We ran PBEsol on monoclinic BaSr2Cu6Al3 [C2/m] and found that its formation energy per atom is -0.20 eV atom⁻¹.